DFT results

orthorhombic Ce₂SiO₄Te (Pbcm) | r2SCAN+U | calculated band gap 1.58 eV
tetragonal Ta₂Nb₅Mo intermetallic (I4/mmm) | r²SCAN | calculated band gap 0.00 eV
trigonal copper cobalt chromium oxide (Cu₂CoCrO₄) (P-3m1) | HSE06 | calculated band gap 2.54 eV
VOF3 (Pm) | HSE06 | calculated band gap 4.73 eV